Calculated properties

1. SiHCl<sub>3</sub> adsorbate on the (101) surface of α-cristobalite SiO<sub>2</sub> with a single silanol coverage of 4.9 per nm², adsorbed as the whole molecule, 0.61 per square nanometre: ωB97M-V//r2SCAN+rVV10 (remark: the same calculation in r2SCAN+rVV10 missed its lab check) E<sub>ads</sub> (negative for stable adsorption) -0.46 eV